Calculated properties

zinc-blende GaP (space group F-43m, #216), oxygen-cadmium pair (OP–CdGa), defect charge -2, Cs point symmetry by RPBE at r2SCAN's lattice => mean distance from O to 2 Ga neighbours (for the defect's O, 64-site cell, one k-point) 1.911 Å